Relaxed structures from a DFT study of CH2OH adsorbed on Mo(321) precovered with 1.2 PhEt per nm²

They can include metastable forms and reference structures, such as a clean host or a free molecule. Learned potentials proposed many of the starting structures, and made any amorphous part.

A slab (C17H23Mo99O), relaxed in rev-vdW-DF2 with the first 45 atoms held:
140
Lattice="13.6343 0 0 -5.9991 12.2436 0 0 0 27.5" pbc="T T F"
Mo 0 0 6
Mo 2.363 1.36 6
Mo 4.727 2.721 6
Mo 7.09 4.081 6
Mo 9.453 5.442 6
Mo -1.818 6.802 6
Mo 0.545 8.162 6
Mo 2.909 9.523 6
Mo 5.272 10.883 6
Mo 9.271 0.291 6.841
Mo 11.635 1.652 6.841
Mo 0.364 3.012 6.841
Mo 2.727 4.373 6.841
Mo 5.09 5.733 6.841
Mo 7.453 7.093 6.841
Mo -3.818 8.454 6.841
Mo -1.454 9.814 6.841
Mo 0.909 11.175 6.841
Mo 4.908 0.583 7.683
Mo 7.272 1.943 7.683
Mo 9.635 3.304 7.683
Mo -1.636 4.664 7.683
Mo 0.727 6.025 7.683
Mo 3.09 7.385 7.683
Mo 5.454 8.745 7.683
Mo 7.817 10.106 7.683
Mo -3.454 11.466 7.683
Mo 0.545 0.875 8.525
Mo 2.909 2.235 8.525
Mo 5.272 3.595 8.525
Mo 7.635 4.956 8.525
Mo 9.998 6.316 8.525
Mo -1.272 7.677 8.525
Mo 1.091 9.037 8.525
Mo 3.454 10.397 8.525
Mo 5.817 11.758 8.525
Mo 9.817 1.166 9.366
Mo 12.18 2.526 9.366
Mo 0.909 3.887 9.366
Mo 3.272 5.247 9.366
Mo 5.636 6.608 9.366
Mo 7.999 7.968 9.366
Mo -3.272 9.328 9.366
Mo -0.909 10.689 9.366
Mo 1.454 12.049 9.366
Mo 3.087 0.121 10.217
Mo 5.455 1.47 10.218
Mo 7.819 2.835 10.223
Mo 10.182 4.199 10.21
Mo -1.089 5.56 10.207
Mo 1.275 6.922 10.218
Mo 3.642 8.271 10.216
Mo 6.007 9.636 10.209
Mo -5.267 10.995 10.228
Mo 12.39 0.413 11.038
Mo 1.108 1.774 11.045
Mo 5.837 4.49 11.04
Mo 8.195 5.851 11.039
Mo 3.465 3.134 11.095
Mo -3.075 7.217 11.09
Mo -0.7 8.584 11.068
Mo 1.662 9.947 11.067
Mo 4.036 11.302 11.071
Mo 8.012 0.7 11.888
Mo 10.371 2.054 11.881
Mo -0.894 3.409 11.867
Mo 1.458 4.792 11.923
Mo 3.823 6.134 11.885
Mo 6.202 7.487 11.875
Mo 8.56 8.864 11.93
Mo -2.699 10.241 11.903
Mo -0.345 11.587 11.871
Mo 8.401 3.673 12.743
Mo 3.641 0.985 12.779
Mo 6.019 2.344 12.765
Mo 10.717 5.062 12.767
Mo -0.53 6.447 12.775
Mo 1.865 7.779 12.792
Mo 4.206 9.127 12.756
Mo 6.567 10.554 12.766
Mo -4.697 11.86 12.759
Mo 12.904 1.341 13.528
Mo 3.993 3.999 13.457
Mo 6.361 5.406 13.542
Mo -2.534 8.058 13.488
Mo -0.193 9.43 13.473
Mo 2.132 10.781 13.477
Mo 4.496 12.142 13.461
Mo 1.609 2.577 13.65
Mo 8.71 6.641 13.636
Mo -0.439 4.383 14.246
Mo 6.668 8.501 14.245
Mo -4.486 9.672 14.243
Mo -2.154 11.052 14.221
Mo 6.215 0.234 14.318
Mo 8.534 1.509 14.284
Mo 10.922 2.817 14.314
Mo 2.059 5.597 14.26
Mo 4.404 6.934 14.323
C 0.475 1.541 15.611
C 7.58 5.685 15.618
H 0.752 0.502 15.821
C 12.67 1.853 15.842
H 7.866 4.654 15.85
C 6.137 5.995 15.849
C 1.539 2.515 15.864
C 8.637 6.668 15.862
C 1.095 3.912 16.044
C 8.189 8.06 16.059
H 3.102 1.093 16.232
C 7.361 1.408 16.236
C -1.3 3.242 16.226
H 10.247 5.285 16.163
C 5.797 7.386 16.225
H 5.327 1.65 16.28
O 5.947 0.895 16.362
H 12.119 1.056 16.352
C -0.254 4.208 16.445
H 1.879 4.613 16.413
H 5.593 5.203 16.377
H 8.971 8.76 16.433
H 7.344 2.476 16.515
H 3.571 2.79 16.485
H -2.955 6.962 16.477
C 6.84 8.352 16.452
C 9.873 6.217 16.62
C 2.754 2.056 16.65
H 11.399 3.406 16.785
H 4.852 7.561 16.765
H -0.484 5.165 16.92
H 6.601 9.31 16.922
H 7.924 0.834 16.987
C 9.597 6.013 18.115
C 2.467 1.914 18.15
H 1.668 1.177 18.322
H 8.825 5.243 18.271
H 2.142 2.871 18.585
H 10.508 5.695 18.645
H 9.241 6.943 18.586
H 3.363 1.577 18.694

A slab (C17H23Mo99O), relaxed in rev-vdW-DF2 with the first 45 atoms held:
140
Lattice="13.6343 0 0 -5.9991 12.2436 0 0 0 27.5" pbc="T T F"
Mo 0 0 6
Mo 2.363 1.36 6
Mo 4.727 2.721 6
Mo 7.09 4.081 6
Mo 9.453 5.442 6
Mo -1.818 6.802 6
Mo 0.545 8.162 6
Mo 2.909 9.523 6
Mo 5.272 10.883 6
Mo 9.271 0.291 6.841
Mo 11.635 1.652 6.841
Mo 0.364 3.012 6.841
Mo 2.727 4.373 6.841
Mo 5.09 5.733 6.841
Mo 7.453 7.093 6.841
Mo -3.818 8.454 6.841
Mo -1.454 9.814 6.841
Mo 0.909 11.175 6.841
Mo 4.908 0.583 7.683
Mo 7.272 1.943 7.683
Mo 9.635 3.304 7.683
Mo -1.636 4.664 7.683
Mo 0.727 6.025 7.683
Mo 3.09 7.385 7.683
Mo 5.454 8.745 7.683
Mo 7.817 10.106 7.683
Mo -3.454 11.466 7.683
Mo 0.545 0.875 8.525
Mo 2.909 2.235 8.525
Mo 5.272 3.595 8.525
Mo 7.635 4.956 8.525
Mo 9.998 6.316 8.525
Mo -1.272 7.677 8.525
Mo 1.091 9.037 8.525
Mo 3.454 10.397 8.525
Mo 5.817 11.758 8.525
Mo 9.817 1.166 9.366
Mo 12.18 2.526 9.366
Mo 0.909 3.887 9.366
Mo 3.272 5.247 9.366
Mo 5.636 6.608 9.366
Mo 7.999 7.968 9.366
Mo -3.272 9.328 9.366
Mo -0.909 10.689 9.366
Mo 1.454 12.049 9.366
Mo 3.085 0.121 10.215
Mo 5.454 1.47 10.215
Mo 7.821 2.836 10.224
Mo 10.184 4.197 10.209
Mo -1.089 5.558 10.206
Mo 1.275 6.922 10.219
Mo 3.642 8.271 10.217
Mo 6.007 9.637 10.208
Mo -5.268 10.994 10.227
Mo 12.394 0.415 11.04
Mo 1.107 1.776 11.046
Mo 5.838 4.491 11.04
Mo 8.199 5.848 11.042
Mo 3.463 3.137 11.089
Mo -3.07 7.217 11.087
Mo -0.697 8.585 11.066
Mo 1.663 9.946 11.067
Mo 4.038 11.306 11.071
Mo 8 0.692 11.897
Mo 10.375 2.055 11.877
Mo -0.897 3.409 11.874
Mo 1.461 4.789 11.926
Mo 3.824 6.137 11.881
Mo 6.204 7.486 11.873
Mo 8.559 8.86 11.93
Mo -2.699 10.241 11.9
Mo -0.355 11.587 11.876
Mo 8.398 3.668 12.739
Mo 3.635 0.984 12.777
Mo 6.001 2.358 12.751
Mo 10.722 5.056 12.777
Mo -0.526 6.45 12.779
Mo 1.867 7.773 12.795
Mo 4.209 9.132 12.752
Mo 6.561 10.553 12.769
Mo -4.697 11.851 12.759
Mo 12.901 1.347 13.539
Mo 3.994 4.002 13.457
Mo -2.537 8.066 13.485
Mo -0.185 9.442 13.477
Mo 2.142 10.762 13.469
Mo 4.498 12.159 13.46
Mo 1.616 2.567 13.633
Mo 6.369 5.408 13.556
Mo 8.72 6.635 13.613
Mo 8.517 1.495 14.239
Mo -0.416 4.415 14.249
Mo 6.671 8.513 14.246
Mo -4.487 9.675 14.242
Mo -2.149 11.053 14.231
Mo 6.167 0.236 14.324
Mo 10.932 2.865 14.334
Mo 2.063 5.6 14.266
Mo 4.407 6.936 14.318
H 5.381 2.16 15.642
C 0.46 1.599 15.652
C 7.583 5.762 15.653
H 0.76 0.569 15.862
C 12.651 1.895 15.855
C 1.476 2.61 15.87
H 7.902 4.747 15.902
C 6.135 6.043 15.858
C 8.576 6.804 15.854
C 1.042 3.992 16.102
C 8.117 8.178 16.109
C 7.16 1.338 16.152
O 5.686 1.369 16.173
H 10.041 3.219 16.191
C -1.356 3.284 16.24
H 9.556 6.514 16.248
C 5.764 7.435 16.219
H 2.445 2.291 16.265
H 12.113 1.086 16.36
H 7.551 2.354 16.37
H 5.6 5.249 16.391
C -0.32 4.26 16.47
H 1.812 4.694 16.486
C 6.757 8.449 16.481
H 8.884 8.886 16.493
H 4.793 7.588 16.725
C 10.921 3.515 16.872
H -0.579 5.215 16.936
H 5.364 10.019 16.929
H 7.054 10.529 16.912
H 7.446 0.655 16.962
H 10.781 4.595 17.034
C 6.382 9.71 17.223
H 10.713 1.646 17.991
C 10.678 2.73 18.166
H 9.69 2.973 18.586
C 6.461 9.517 18.745
H 11.446 2.983 18.912
H 5.778 8.722 19.077
H 7.48 9.239 19.053
H 6.187 10.444 19.27

A slab (C17H23Mo99O), relaxed in rev-vdW-DF2 with the first 45 atoms held:
140
Lattice="13.6343 0 0 -5.9991 12.2436 0 0 0 27.5" pbc="T T F"
Mo 0 0 6
Mo 2.363 1.36 6
Mo 4.727 2.721 6
Mo 7.09 4.081 6
Mo 9.453 5.442 6
Mo -1.818 6.802 6
Mo 0.545 8.162 6
Mo 2.909 9.523 6
Mo 5.272 10.883 6
Mo 9.271 0.291 6.841
Mo 11.635 1.652 6.841
Mo 0.364 3.012 6.841
Mo 2.727 4.373 6.841
Mo 5.09 5.733 6.841
Mo 7.453 7.093 6.841
Mo -3.818 8.454 6.841
Mo -1.454 9.814 6.841
Mo 0.909 11.175 6.841
Mo 4.908 0.583 7.683
Mo 7.272 1.943 7.683
Mo 9.635 3.304 7.683
Mo -1.636 4.664 7.683
Mo 0.727 6.025 7.683
Mo 3.09 7.385 7.683
Mo 5.454 8.745 7.683
Mo 7.817 10.106 7.683
Mo -3.454 11.466 7.683
Mo 0.545 0.875 8.525
Mo 2.909 2.235 8.525
Mo 5.272 3.595 8.525
Mo 7.635 4.956 8.525
Mo 9.998 6.316 8.525
Mo -1.272 7.677 8.525
Mo 1.091 9.037 8.525
Mo 3.454 10.397 8.525
Mo 5.817 11.758 8.525
Mo 9.817 1.166 9.366
Mo 12.18 2.526 9.366
Mo 0.909 3.887 9.366
Mo 3.272 5.247 9.366
Mo 5.636 6.608 9.366
Mo 7.999 7.968 9.366
Mo -3.272 9.328 9.366
Mo -0.909 10.689 9.366
Mo 1.454 12.049 9.366
Mo 3.094 0.118 10.204
Mo 5.452 1.477 10.217
Mo 7.817 2.84 10.218
Mo 10.186 4.19 10.219
Mo -1.085 5.556 10.214
Mo 1.266 6.925 10.212
Mo 3.634 8.276 10.214
Mo 6.002 9.638 10.22
Mo -5.266 10.992 10.221
Mo 12.382 0.408 11.033
Mo 1.114 1.771 11.044
Mo -3.062 7.211 11.041
Mo -0.705 8.578 11.043
Mo 3.465 3.138 11.082
Mo 5.841 4.505 11.065
Mo 8.208 5.86 11.074
Mo 1.647 9.939 11.094
Mo 4.028 11.303 11.072
Mo 8.009 0.715 11.904
Mo 10.37 2.059 11.875
Mo -0.894 3.396 11.865
Mo 1.472 4.79 11.924
Mo 3.812 6.139 11.85
Mo 6.182 7.506 11.9
Mo 8.54 8.839 11.885
Mo -2.709 10.206 11.868
Mo -0.349 11.592 11.93
Mo -0.518 6.43 12.742
Mo -4.702 11.846 12.722
Mo 3.63 1.024 12.78
Mo 6.022 2.351 12.788
Mo 8.398 3.695 12.77
Mo 10.744 5.067 12.753
Mo 1.842 7.775 12.798
Mo 4.194 9.136 12.776
Mo 6.586 10.509 12.767
Mo 12.9 1.325 13.533
Mo 4.01 4.021 13.462
Mo 6.341 5.352 13.477
Mo 8.664 6.698 13.46
Mo -2.543 8.138 13.539
Mo 2.185 10.774 13.487
Mo 4.515 12.143 13.457
Mo 1.619 2.569 13.646
Mo -0.195 9.376 13.645
Mo 8.559 1.508 14.226
Mo -0.402 4.393 14.23
Mo -2.235 11.21 14.244
Mo 6.222 0.159 14.255
Mo 10.941 2.879 14.314
Mo 2.077 5.607 14.268
Mo 4.388 6.988 14.29
Mo 6.751 8.396 14.317
Mo -4.502 9.619 14.3
C -1.348 8.388 15.619
H 5.262 9.979 15.586
C 0.453 1.572 15.656
H -1.078 7.352 15.842
C -2.791 8.708 15.843
H 0.738 0.535 15.852
C 12.651 1.885 15.853
C 1.484 2.568 15.872
C -0.281 9.357 15.873
C 1.066 3.958 16.085
C 5.144 8.051 16.14
O 5.824 9.35 16.124
C -0.721 10.753 16.062
H 10.054 3.237 16.202
C -1.345 3.282 16.22
H 1.299 7.94 16.213
C -3.123 10.102 16.221
H 2.458 2.246 16.252
H 12.099 1.085 16.358
C -0.295 4.247 16.445
H -3.338 7.917 16.369
H 4.059 8.202 16.357
H 0.064 11.448 16.436
H 1.844 4.652 16.468
H 1.759 9.617 16.504
C -2.071 11.059 16.451
C 0.938 8.89 16.649
H -4.064 10.277 16.767
C 10.94 3.539 16.864
H -0.538 5.194 16.936
H -2.296 12.012 16.935
H 10.809 4.624 16.997
H 5.598 7.484 16.963
H 10.753 1.701 18.036
C 0.643 8.714 18.144
C 10.717 2.789 18.181
H -0.154 7.97 18.304
H 9.735 3.042 18.606
H 0.31 9.66 18.599
H 1.54 8.374 18.685
H 11.495 3.064 18.909

A slab (C17H23Mo99O), relaxed in rev-vdW-DF2 with the first 45 atoms held:
140
Lattice="13.6343 0 0 -5.9991 12.2436 0 0 0 27.5" pbc="T T F"
Mo 0 0 6
Mo 2.363 1.36 6
Mo 4.727 2.721 6
Mo 7.09 4.081 6
Mo 9.453 5.442 6
Mo -1.818 6.802 6
Mo 0.545 8.162 6
Mo 2.909 9.523 6
Mo 5.272 10.883 6
Mo 9.271 0.291 6.841
Mo 11.635 1.652 6.841
Mo 0.364 3.012 6.841
Mo 2.727 4.373 6.841
Mo 5.09 5.733 6.841
Mo 7.453 7.093 6.841
Mo -3.818 8.454 6.841
Mo -1.454 9.814 6.841
Mo 0.909 11.175 6.841
Mo 4.908 0.583 7.683
Mo 7.272 1.943 7.683
Mo 9.635 3.304 7.683
Mo -1.636 4.664 7.683
Mo 0.727 6.025 7.683
Mo 3.09 7.385 7.683
Mo 5.454 8.745 7.683
Mo 7.817 10.106 7.683
Mo -3.454 11.466 7.683
Mo 0.545 0.875 8.525
Mo 2.909 2.235 8.525
Mo 5.272 3.595 8.525
Mo 7.635 4.956 8.525
Mo 9.998 6.316 8.525
Mo -1.272 7.677 8.525
Mo 1.091 9.037 8.525
Mo 3.454 10.397 8.525
Mo 5.817 11.758 8.525
Mo 9.817 1.166 9.366
Mo 12.18 2.526 9.366
Mo 0.909 3.887 9.366
Mo 3.272 5.247 9.366
Mo 5.636 6.608 9.366
Mo 7.999 7.968 9.366
Mo -3.272 9.328 9.366
Mo -0.909 10.689 9.366
Mo 1.454 12.049 9.366
Mo 3.089 0.123 10.216
Mo 5.455 1.471 10.216
Mo 7.82 2.838 10.219
Mo 10.187 4.193 10.218
Mo -1.087 5.563 10.204
Mo 1.272 6.919 10.216
Mo 3.637 8.281 10.221
Mo 6.007 9.629 10.217
Mo -5.264 10.998 10.215
Mo 12.393 0.407 11.036
Mo 1.112 1.778 11.043
Mo 8.202 5.848 11.038
Mo -3.065 7.213 11.042
Mo 3.466 3.137 11.095
Mo 5.846 4.501 11.072
Mo -0.714 8.589 11.088
Mo 1.66 9.948 11.066
Mo 4.029 11.301 11.072
Mo 8.011 0.708 11.896
Mo 10.369 2.046 11.871
Mo -0.892 3.406 11.868
Mo 1.467 4.794 11.929
Mo 3.827 6.157 11.905
Mo 6.191 7.494 11.88
Mo 8.559 8.838 11.869
Mo -2.707 10.232 11.925
Mo -0.35 11.593 11.876
Mo 10.749 5.045 12.721
Mo -4.702 11.876 12.741
Mo 3.651 0.978 12.799
Mo 6.014 2.318 12.783
Mo 8.403 3.704 12.77
Mo -0.553 6.47 12.781
Mo 1.837 7.798 12.791
Mo 4.216 9.133 12.766
Mo 6.564 10.509 12.752
Mo 12.903 1.336 13.54
Mo 3.999 3.971 13.483
Mo 6.327 5.331 13.463
Mo 8.722 6.773 13.536
Mo -0.164 9.475 13.473
Mo 2.149 10.789 13.48
Mo 4.501 12.139 13.451
Mo -2.558 8.008 13.641
Mo 1.617 2.575 13.653
Mo -0.427 4.407 14.242
Mo 4.375 6.952 14.225
Mo -4.583 9.846 14.233
Mo -2.121 11.036 14.249
Mo 8.557 1.533 14.277
Mo 10.931 2.807 14.304
Mo 2.035 5.602 14.252
Mo 6.763 8.317 14.316
Mo 6.227 0.262 14.35
C 0.446 1.586 15.62
C 9.914 7.039 15.65
H 0.714 0.549 15.845
C 12.638 1.908 15.844
C 1.513 2.554 15.879
H 10.207 6.006 15.855
C 8.473 7.34 15.853
C -2.698 8.046 15.869
H 5.393 1.924 16.04
C 1.077 3.951 16.069
C -3.127 9.432 16.09
H 3.091 1.139 16.236
C 7.331 1.351 16.229
C -1.325 3.304 16.215
H 5.869 8.67 16.202
C 8.104 8.734 16.226
O 5.863 1.105 16.329
H -1.725 7.729 16.257
H 12.091 1.119 16.374
C -0.274 4.259 16.449
H 1.862 4.645 16.444
H 7.931 6.537 16.363
H 7.517 2.411 16.484
C -4.49 9.706 16.454
H -2.356 10.13 16.479
H 3.527 2.829 16.555
C 2.716 2.083 16.674
H 11.365 3.482 16.756
H -0.501 5.216 16.927
C 6.751 8.981 16.865
H -4.742 10.653 16.941
H 7.777 0.695 16.987
H 6.611 10.066 16.996
H 6.576 7.145 18.042
C 2.401 1.889 18.163
C 6.531 8.234 18.185
H 1.607 1.137 18.299
H 2.053 2.827 18.622
H 5.546 8.479 18.607
H 3.292 1.548 18.712
H 7.305 8.517 18.913
